When HNEtMe adsorbed on Ru(0001), with a full layer of H in fcc hollows (intact molecule, surface coverage 0.99 nm^-2) is calculated with r2SCAN+rVV10 (remark: not checked against measurements), the E$_{ads}$ (negative for stable adsorption) is -0.65 eV.

We ran RPBE-D3//r2SCAN+rVV10 on Cl$_2$ on the unhydroxylated, clean rutile TiO$_2$(110) slab (intact molecule, surface coverage 0.87 nm^-2) (remark: not checked against measurements; depends on the slab's thickness) and found that its E$_{ads}$ (negative for stable adsorption) is -0.36 eV.

When HCl on clean Pt(111) (intact molecule, surface coverage 0.94 nm^-2) is calculated with RPA@PBEsol//r2SCAN+rVV10 (remark: not checked against measurements; at best metastable, as a reacted form is lower in r2SCAN+rVV10), the E$_{ads}$ (negative for stable adsorption) is -0.13 eV.

We ran vdW-DF2 on HCOOH adsorbed on bare Rh(111) (coverage 1.01 per nm², intact) (remark: the same calculation in r2SCAN+rVV10 missed its lab check; at best metastable, as a reacted form is lower in r2SCAN+rVV10) and found that its E$_{ads}$ (negative for stable adsorption) is -0.52 eV.

We ran RPBE-D3//r2SCAN+rVV10 on Fe(acac)3 adsorbed on α-cristobalite SiO2(101) with 4.9 single silanols per nm² (coverage 0.61 per nm², intact) (remark: the same calculation in r2SCAN+rVV10 missed its lab check) and found that its E$_{ads}$ (negative for stable adsorption) is -1.37 eV.

We ran ωB97M-V//r2SCAN+rVV10 on EtSH adsorbed on bare monoclinic WO3(001) (coverage 0.92 per nm², intact) (remark: not checked against measurements) and found that its E$_{ads}$ (negative for stable adsorption) is -1.08 eV.

When BuOH adsorbed on amorphous Si3N4 with 4.3 NH2 and 4.3 NH per nm² (intact molecule, surface coverage 0.86 nm^-2) is calculated with RPBE-D3//r2SCAN+rVV10 (remark: not checked against measurements; one small patch, and a learned potential made the glass; the surface is metastable, as it has a lower form), the E$_{ads}$ (negative for stable adsorption) is -0.98 eV.

We ran HSE06-D3//r2SCAN+rVV10 on EtSH adsorbed on fluorinated bixbyite Y2O3(111), with 3.1 bridging F per nm² (intact molecule, surface coverage 0.52 nm^-2) (remark: not checked against measurements; at best metastable, as a reacted form is lower in r2SCAN+rVV10) and found that its E$_{ads}$ (negative for stable adsorption) is -1.16 eV.

When NH adsorbed on TiN(111), with a full layer of NH in the places of the next N (coverage 1.08 per nm², intact) is calculated with rev-vdW-DF2 (remark: not checked against measurements; an idealized termination; a bond of the surface opens), the E$_{ads}$ (negative for stable adsorption) is -2.82 eV.

We ran rev-vdW-DF2//r2SCAN+rVV10 on Cl$_2$ adsorbate on Si(110) with a complete Si–H termination layer (intact molecule, surface coverage 0.80 nm^-2) (remark: not checked against measurements; at best metastable, as a reacted form is lower in r2SCAN+rVV10) and found that its E$_{ads}$ (negative for stable adsorption) is -0.23 eV.

When CH$_3$CH$_2$NHCH$_3$/Ni(111) is calculated with optB88-vdW//rev-vdW-DF2 (remark: the same calculation in rev-vdW-DF2 missed its lab check), the adsorption energy (negative values indicate binding) is -1.29 eV and the E$_{form}$ (ref. CH$_4$(g), NH$_3$(g), H$_2$(g)) is 1.14 eV.

When CH3NC(CH3)NCH2 adsorbed on Al/Rh-terminated RhAl(110) is calculated with optB88-vdW//rev-vdW-DF2 (remark: the same calculation in rev-vdW-DF2 missed its lab check), the adsorption energy (negative values indicate binding) is -2.60 eV and the E$_{form}$ (ref. CH$_4$(g), NH$_3$(g), H$_2$(g)) is 3.43 eV.

When adsorbed SiCl$_3$CH$_2$CHCH$_2$ on Co/Si-terminated CoSi(100) is calculated with rev-vdW-DF2 (remark: this method missed its lab check; an adsorbed state has a lower form, perhaps behind a barrier), the adsorption energy (negative values indicate binding) is -1.62 eV and the E$_f$ (vs. CH$_4$(g), SiH$_4$(g), HCl(g), H$_2$(g)) is -1.19 eV.

When adsorbed BCl$_3$ on a bare monoclinic HfO$_2$ ($\bar{1}$11) surface (intact molecule, surface coverage 0.76 nm^-2) is calculated with ωB97M-V//r2SCAN+rVV10 (remark: not checked against measurements), the E$_{ads}$ (negative for stable adsorption) is -3.07 eV.

We ran rev-vdW-DF2 on (CH$_3$)$_3$CNH$_2$/Co(0001) (remark: this method missed its lab check) and found that its adsorption energy (negative values indicate binding) is -1.14 eV and its E$_{form}$ (ref. CH$_4$(g), NH$_3$(g), H$_2$(g)) is 1.46 eV.

When HF on Si-terminated tetragonal WSi$_2$(112) is calculated with RPBE//rev-vdW-DF2 (remark: the same calculation in rev-vdW-DF2 missed its lab check), the adsorption energy (negative values indicate binding) is -0.08 eV.